First-principles data

With PET-OMat, anharmonic (SCPH), static frequency at 300 K, on a structure that the potential relaxed and DFT didn't, we obtain for BiPb3ScTh3 [#160] (temperature: 300) a static frequency of the lowest Γ-point optical phonon at room temperature from SCPH with a machine-learned potential of 42 cm^-1.